Simulation summary

Within RPBE, the (20-1) surface of In5Se in C2/m (remark: on the In side of (20−1), next to In) is found to have a RPBE activation energy for CO2 dissociation from the gas phase of 1.6 eV and an ETS for CO2 dissociation in RPBE of 1.60 eV.
The (001) surface of V6Ni20ZnGa in P21/m, monoclinic was studied in RPBE (remark: on (001), next to Ni), where its RPBE activation energy for CO2 dissociation from the gas phase equals 0.95 eV and its ETS for CO2 dissociation in RPBE equals 0.95 eV.
The (115) surface of Ni15CuSb4 in P4/mmm, tetragonal was studied in RPBE (remark: on (115), nearest to Ni), where its RPBE activation energy for CO2 dissociation from the gas phase equals 1 eV, its RPBE dissociative adsorption energy of CO2 (adjacent fragments) equals 0.08 eV and its ETS for CO2 dissociation in RPBE equals 1.00 eV.
The (001) surface of TmNb3MoS8 in Cmcm, orthorhombic was studied in RPBE (remark: on (001), nearest to Tm), where its RPBE activation energy for CO2 dissociation from the gas phase equals 0.51 eV, its RPBE dissociative adsorption energy of CO2 (adjacent fragments) equals 0.39 eV and its ETS for CO2 dissociation in RPBE equals 0.51 eV.
The (112) surface of ScPd5Si in P4/mmm was studied in RPBE (remark: on (112), nearest to Pd and Sc), where its RPBE activation energy for CO2 dissociation from the gas phase equals 0.61 eV, its dissociation barrier of adsorbed CO2 (RPBE) equals 0.85 eV, its ETS for CO2 dissociation in RPBE equals 0.61 eV and its RPBE dissociative adsorption energy of CO2 (adjacent fragments) equals -0.33 eV.
Within RPBE, the (100) surface of MgCr2O4 in Fd-3m (remark: on (100), next to Cr) is found to have a RPBE activation energy for CO2 dissociation from the gas phase of 1.76 eV, an ETS for CO2 dissociation in RPBE of 1.76 eV and a RPBE dissociative adsorption energy of CO2 (adjacent fragments) of 0.99 eV.
The (10-11) surface of Ba2Pd3Ag8Cd6 in R-3m, rhombohedral was studied in RPBE (remark: on (10−11), C next to Pd, O to Ba and Cd), where its RPBE activation energy for CO2 dissociation from the gas phase equals 0.81 eV, its dissociation barrier of adsorbed CO2 (RPBE) equals 1.16 eV and its ETS for CO2 dissociation in RPBE equals 0.81 eV.
Within RPBE, the (110) surface of Heusler Pd2MnIn (remark: on (110), nearest to Mn and Pd) is found to have a RPBE activation energy for CO2 dissociation from the gas phase of 1.37 eV and an ETS for CO2 dissociation in RPBE of 1.37 eV.
The (001) surface of NaNi34Zn23GaGe5 in Cmmm, orthorhombic was studied in RPBE (remark: on the NaNi6Ge side of (001), nearest to Ni), where its RPBE activation energy for CO2 dissociation from the gas phase equals 0.17 eV.
Within RPBE, the (10-11) surface of Ba2Pd6Si in R-3m, rhombohedral (remark: on (10−11), next to Ba and Pd) is found to have a RPBE activation energy for CO2 dissociation from the gas phase of 0.42 eV, a dissociation barrier of adsorbed CO2 (RPBE) of 0.85 eV and an ETS for CO2 dissociation in RPBE of 0.42 eV.
The (11-2) surface of Ni7Pd3 in C2/m, monoclinic was studied in RPBE (remark: on (11−2), next to Ni), where its RPBE activation energy for CO2 dissociation from the gas phase equals 0.92 eV and its ETS for CO2 dissociation in RPBE equals 0.92 eV.
The (110) surface of MgNi8Zn10Ga2Ge3 in Cm was studied in RPBE (remark: on the MgZn3 side of (110), C next to Zn, O to Mg and Zn), where its RPBE activation energy for CO2 dissociation from the gas phase equals 0.54 eV, its dissociation barrier of adsorbed CO2 (RPBE) equals 0.69 eV, its ETS for CO2 dissociation in RPBE equals 0.54 eV and its RPBE dissociative adsorption energy of CO2 (adjacent fragments) equals 0.13 eV.